Calculated properties

At the PBE0-D3(BJ) on r²SCAN+rVV10 geometries level, the reaction Si-O + H2S → Si-SH + H-O of one molecule with one Si-O bond in Si2N2O in the amorphous state (average of 3 typical bonds) (remark: barely checked against measurements; a learned potential made the glass; probably about 0.2 eV too low, to judge by coupled cluster on molecules; at some sites the attacked bond doesn't fully break; at some sites a higher saddle may lie on the way) shows an E(TS) − E(free molecule) − E(empty glass) of 3.26 eV. At the r²SCAN on r²SCAN+rVV10 geometries level, a surface O atom (bonded to 3 Hf, and to Hf of the adsorbate; 1.3 Å below the adsorbate-free surface's top heavy atom) beside the adsorbed product of the step O-Hf(NMe2)3* + O → O-Hf(NMe2)2(NMeCH2)* + OH (earlier: Hf(NMe2)4 binds at O-H and loses NMe2 as HNMe2) on hydroxyl-covered monoclinic HfO2(-111) with OH densities of 2.3 nm⁻² (terminal) and 2.3 nm⁻² (bridging) (θ = 0.76 nm⁻²) (remark: the product may have lower forms) shows a ground-state partial charge on O from Bader analysis of -1.37 e and an O Bader charge (core-hole state, incl. hole charge) of -0.84 e. According to r²SCAN+rVV10//rev-vdW-DF2, Si3H8 adsorbed on Si-terminated tetragonal MoSi2(112) precovered with 8.1 Cl per nm² (1.24 nm² cell) (remark: the same calculation in rev-vdW-DF2 missed its lab check on clean surfaces; the surface itself rearranges; the layer has a lower arrangement that the search missed; may include a further rebuilding of the surface) has an energy of adsorption (negative = exothermic) of -0.49 eV and a change in adsorption energy relative to the clean surface (positive = weaker binding) of 0.03 eV. According to r²SCAN+rVV10, the etch step *AlF2 + HF(g) → *AlF2-F + H (on 1 O), where F is shared with Al (HF splitting its H-F bond; once the site has reacted with 2 HF) on bare (1-102) surface of α-Al2O3 (supercell cross-section 1.22 nm²) has a zero-point vibrational energy (ZPVE) correction to the pre-reaction adsorption energy of 0.07 eV and a ZPE correction to the reaction energy (separated reactants → product) of 0.14 eV. At the r²SCAN+rVV10 level, a loss peak (mostly the O-H stretch of weakly hydrogen-bonded OH bonded to three La; the higher in wavenumber of 2 such) in the infrared difference spectrum (after less before, reacting groups only, field normal to the surface, 20 cm-1 line width) of the step O-HfCl3* + H2O → O-HfCl2(OH)* + HCl (earlier: HfCl4 binds at O-H and loses Cl as HCl) on hydroxylated hexagonal La2O3(0001), with 10.0 OH per nm² (1.2 nm² cell) (remark: not checked against measurements; one of several forms of this termination; the product may have lower forms) shows an IR intensity loss per cell (equivalent single line of the same peak height) of 2.0 km/mol. At the DFT (PBEsol) level, the band of the C-C stretch of CH bonded to two C and Pt (mixed with the bend of CH bonded to two C and Pt; C-C stretch of CH3 bonded to C; the highest in wavenumber of 3 such; one mode per cell) at the reacting site after the step Pt(MeCp)Me3 → Pt(MeCp)Me2* + Me* on (2×2)-O/Ru(0001), 0.25 ML in hcp hollow sites (supercell cross-section 1.0 nm²) (remark: such values missed their lab check in r2SCAN+rVV10; the product may have lower forms) shows an ω_harm of 1478 cm^-1. According to DD-RSH-CAM, interstitial Si in InAl3P4 (P-43m) (an ordered alloy) (remark: a lower state may be missing; a charge may not be stable; this method missed its lab check) has a minimum stable charge q_min of -2 e. At the HSE06 hybrid DFT level, Co on Al's site in wurtzite AlN (P63mc) (charge 0, spin 2, about Cs symmetry, nucleus: Co with 4 N at 1.93 to 1.96 Å, part of the defect and with the most spin) (remark: transition-metal guests' couplings missed their lab check; the orbital term is left out, and may be large) shows a smallest-magnitude principal value of the ⁵⁹Co hyperfine tensor of -40.5 MHz, a principal component of A(⁵⁹Co) with intermediate magnitude of -173 MHz, a ⁵⁹Co A-tensor principal component (largest in magnitude) of -174 MHz and a cobalt-59 Fermi contact coupling due to core polarisation of -187 MHz. According to r²SCAN+rVV10, the reaction MeOH → OMe* + H* (dissociative adsorption) on clean wurtzite ZnO(10-10) surface (periodic surface cell, 1.34 nm²) (remark: not checked against measurements) has a ΔE_ads before reaction (negative if bound) of -1.43 eV, a reaction energy with the separated reactants as the zero of energy, to the product of -1.03 eV and an E_rxn at the most stable site found (product vs. separated reactants) of -1.31 eV. According to G0W0@ωB97X-D3(BJ)//ωB97X-D3(BJ), gaseous Pd(OAc) (name: (acetato)palladium) (remark: not checked against measurements) has an ionisation energy of occupied level 7, counted from the highest, degenerate levels grouped of 10.5 eV, an ionisation energy of occupied level 8, counted from the highest, degenerate levels grouped of 10.6 eV, an ionisation energy of occupied level 9, counted from the highest, degenerate levels grouped of 10.9 eV, an ionisation energy of occupied level 10, counted from the highest, degenerate levels grouped of 11.3 eV, an ionisation energy of occupied level 11, counted from the highest, degenerate levels grouped of 11.7 eV and an ionisation energy of occupied level 12, counted from the highest, degenerate levels grouped of 12.1 eV. According to RPBE on r²SCAN geometries, dissolved Al in HfC (Fm-3m) (rich limits set by the pure elements or spontaneous vacancies, ignoring other compounds) (remark: the same calculation in r2SCAN missed its lab check) has an equilibrium Ea for C-vacancy-assisted diffusion from the ground-state site, Hf-rich of 3.30 eV and a C-rich equilibrium activation enthalpy of diffusion via V_C, with its most stable site as the zero of energy of 6.67 eV. At the RPBE on r²SCAN geometries level, vacancy-mediated Zr diffusion in Ta2AlC (P6_3/mmc) (begun from Zr on an Al site and an Al vacancy, lowest pair configuration with Zr relocated to an Ta site) (remark: not checked against measurements; activation energies built on it missed their lab check) shows an activation energy for migration within the (001) plane of 1.25 eV and a highest saddle-point energy for solute jumps, relative to the most stable solute–vacancy pair of 1.25 eV. At the binary-encounter-Bethe (BEB) theory on G0W0 levels//ωB97X-D3(BJ) level, gaseous RuH(iPr-amd)(CO)2 (name: dicarbonyl(N,N'-diisopropylacetamidinato)hydridoruthenium) (remark: not checked against measurements) shows a k_ion (Maxwellian electrons, kBT = 2 eV) of 1.3e-15 m³/s, a k_ion (Maxwellian electrons, kBT = 3 eV) of 9.1e-15 m³/s, a k_ion (Maxwellian electrons, kBT = 5 eV) of 5.5e-14 m³/s and a k_ion (Maxwellian electrons, kBT = 10 eV) of 2.8e-13 m³/s. According to BEEF-vdW on rev-vdW-DF2 geometries, an ordered monolayer of the aminosilane C10H12F5NSi (O-H* + R-SiMe2(NMe2) → O-SiMe2R* + HNMe2, R = pentafluorophenyl) on 4H-SiC(0001), with one OH on each top Si atom (3.05 × 10¹⁴ molecules/cm², 2 per cell) (remark: this kind of calculation missed its lab check; on the hexagonally stacked one of this polytype's two terraces; such changes were mostly too negative; the uncoated slab has two close forms, which differ in work function) has a change in work function after coating, taken as the vacuum-level step with band bending neglected of 1.07 eV. According to HSE06 on r²SCAN geometries, an O atom (bonded to 1 In and 2 Zn; 3.43 Å from the defect) at interstitial H (charge -1; as a hydroxyl; nearest metals Zn at 2.5 Å, Zn at 2.7 Å, In at 2.7 Å, In at 3.0 Å and In at 3.0 Å) in amorphous oxide of In and Zn in the atomic ratio 2:1 (remark: such values missed their lab check; a learned potential made the glass; the structure isn't a minimum in HSE06; it may ionize in a larger cell; metals trap two of the electrons, and in HSE06 such forms are almost never as stable as charge +1; includes a lasting rearrangement of the glass) has a ¹⁷O quadrupole coupling C_Q (eQV_zz/h) of -2.05 MHz. According to r2SCAN meta-GGA, a Zn atom (bonded to 4 O; 2.72 Å from the defect) at an O vacancy with one H 3.7 Å away (charge -1; as H on metal; the missing O was bonded to 1 In, 1 Ga and 2 Zn; the metals nearest to the vacant site are Ga at 1.2 Å, Ga at 1.7 Å, Ga at 2.8 Å, Zn at 3.0 Å and In at 3.3 Å) in a-InGaZnO4 (cooling rate 3 K/ps) (remark: such values missed their lab check; a learned potential made the glass; it may ionize in a larger cell; metals trap two of the electrons, and in HSE06 such forms are almost never as stable as charge +1; the sign means little, as η is near 1) has a nuclear quadrupole coupling constant C_Q of ⁶⁷Zn of 19.5 MHz and a quadrupolar asymmetry parameter ηQ of 0.94. At the RPBE//rev-vdW-DF2 level, the reaction H2O* + I* → HI* + OH* on Sc/Si-terminated ScSi(010) (axes c < a < b) (remark: not checked against measurements) shows a reaction energy with each species adsorbed separately of 1.20 eV. At the RPBE//r²SCAN+rVV10 level, the etch step Cl2(g) → Cl (on the site's neighbour Ge) + Cl (on the site's own Si), with the surface's Si-Ge parted (the first reaction of Cl2 near the Si-Si back bond of (*Ge)(*GeH)(*Si)SiH) on Si0.5Ge0.5(100)-(2×1), with one H on each dimer atom (at a site with one Si that starts bonded to H at 1.49, Si at 2.36, Ge at 2.40 and Ge at 2.45 Å, 1.22 nm² cell) (remark: not checked against measurements; one random arrangement of the alloy) shows an energy of adsorption before reaction (negative = favourable) of 0.08 eV and a product energy minus the sum of the isolated reactant energies of -2.40 eV. At the HSE06 on r²SCAN geometries level, Ar on an interstitial site at the Frank sessile partial dislocation of interstitial type in Si (Fd-3m) (Burgers vector 1/3⟨111⟩, line along ⟨110⟩, fault plane (111), core structure: 5/7 ring, with every atom fourfold, one defect per 15.4 Å of line) (remark: the same calculation in r2SCAN missed its lab check) shows a dislocation binding energy for a Fermi level 0.19 eV above the valence band maximum, positive if attractive of 2.82 eV and a dislocation binding energy for a Fermi level 0.8 eV above the valence band maximum, positive if attractive of 3.00 eV. According to HSE06 ΔSCF on r²SCAN+rVV10 geometries, a surface C atom (bonded to 3 H, and to Cl of the adsorbate; 0.4 Å above the adsorbate-free surface's top heavy atom) beside reacted BCl3 (split into BCl2 (on O) and CH3Cl (with CH3 from the slab, with no bond to the surface)) on α-cristobalite SiO2(101) with 4.9 OCH3 per nm² (coverage 0.61 per nm²) (remark: its lab check passed, but had no case like this; other products may be lower) has a C 1s binding energy (referenced to the vacuum level of the adsorbate-free surface, calibrated to one measured line) of 290.77 eV. At the PBEsol on HSE06 geometries level, an N vacancy (charge -1; 1.2 Å into the amorphous Si3N4 from the interface; nearest its centre are Si at 1.6 Å, Si at 1.7 Å and Si at 2.1 Å) in a stack of Si3N4 on Si(111) (remark: atoms' shifts narrowly missed their lab check; one small model of the interface) shows an initial-state N 1s core-level shift (CLS) in binding energy due to the defect for a single atom at 3.0 Å from its centre (lower in value of 2 inequivalent sites there) of -0.26 eV, a change in N 1s binding energy on introducing the defect (initial-state model, single atom, higher in value of 2 kinds of site 3.0 Å from the defect centre) of -0.09 eV, a defect-induced Si 2p BE shift in the initial-state approximation (one atom, 3.1 Å from the defect center) of -0.11 eV, a defect-induced N 1s BE shift in the initial-state approximation (one atom, 3.2 Å from the defect center) of -0.59 eV, a defect-induced initial-state Si 2p binding-energy shift averaged over 2 atoms 3.4 Å from the defect center of -0.12 eV and an initial-state N 1s core-level shift (CLS) in binding energy due to the defect for a single atom at 3.5 Å from its centre (lower in value of 2 inequivalent sites there) of -0.60 eV. According to TASK, an O vacancy near an interface of the Hf0.5Zr0.5O2/SiO2/Si(001) stack (at 0.1 Å from interface 2 into a-Hf0.5Zr0.5O2 (first SiO2/a-Hf0.5Zr0.5O2 interface)) (remark: one site in one model; one charge is only metastable; the glass itself may hold the carrier; the defect moves or rebonds away from this site; includes a wider rearrangement of the stack; a lower structure may be missing; the same calculation in HSE06 missed its lab check) has a (+2/+1) charge transition level above the Si VBM of 1.06 eV and a (+2/0) charge transition level above the Si VBM of 1.28 eV. At the r²SCAN+rVV10 level, AlN:Ga,Gd (12.5 and 12.5 cat%, respectively), layered hexagonal structure with the layers fixed flat (fully relaxed Al36Ga6Gd6N48 supercell, one special quasi-random structure) shows an ECN of Al of 4.3, a d_mean(Al), bond length of 1.951 angstrom, an ECN of Gd of 4.8, a d_mean(Gd), bond length of 2.241 angstrom, an ECN of Ga of 4.4 and a d_mean(Ga), bond length of 2.020 angstrom. At the harmonic transition-state theory on r²SCAN+rVV10//rev-vdW-DF2 level, CH2CHCHC* dissociating to CHCHCHC* + H* on Al/Cu-terminated η2-CuAl(001) (b < c < a) (remark: the same calculation in rev-vdW-DF2 missed its lab check on barriers) shows a log₁₀ of the forward rate constant kf (s⁻¹) at 200 °C of 3.0, a log₁₀ of the forward rate constant kf (s⁻¹) at 300 °C of 4.7, a log₁₀ of the forward rate constant kf (s⁻¹) at 400 °C of 5.9 and a log10(k_rev/s⁻¹) at 300 °C, per site at unit coverages of 7.9.